DFT results

Q: What does GLLB-SC give for Na5AuO2S (P4/mmm)?
A: The calculated bandgap is 4.58 eV.

Task: estimate the HSE06 result for Cd4S2SeTe (P3m1).
Answer: calculated bandgap 0.83 eV

Q: What does GW (G0W0 from PBEsol) give for wurtzite LiF (P63mc)?
A: The calculated bandgap is 12.04 eV.
As measured, LiF (Fm-3m) has a band gap of 14.0 eV.

Task: estimate the r2SCAN result for ScTe (P6_3/mmc) (uniaxially strained by +3% along [0001]).
Answer: calculated bandgap 0.00 eV

Q: What does r²SCAN+rVV10 give for HfTiSe4 (P-3m1) (lattice parameters set to HfTiS4 values)?
A: The calculated bandgap is 0.00 eV.

Task: estimate the HSE06@PBE result for wurtzite ZnS (P63mc).
Answer: calculated bandgap 3.21 eV
Experimentally, it has a band gap of 3.91 eV (2H, 2 K, gap at Gamma).

Q: What does LDA give for wurtzite ZnSe?
A: The calculated bandgap is 1.13 eV.
As measured, it has a band gap of 2.8 eV (wurtzite, 300 K, direct).

Task: estimate the PBE result for VMnB8 (P2/m).
Answer: calculated bandgap 0.00 eV

Q: What does PBE give for Ga3NSb2 (P3m1)?
A: The calculated bandgap is 0.00 eV.

Task: estimate the HSE06@PBE result for C (Fd-3m) (under 12 GPa pressure).
Answer: calculated bandgap 5.32 eV
When C (diamond, Fd-3m) at ambient pressure is measured, the band gap is 5.33 eV.

Q: What does RPBE give for AuAg3In4 (P3m1) (+2.4% uniaxial strain along [0001], other dimensions held)?
A: The calculated bandgap is 0.00 eV.

Task: estimate the PBE result for TiZr2Al (R-3m) (-0.8% uniaxial strain along [11-20]).
Answer: calculated bandgap 0.00 eV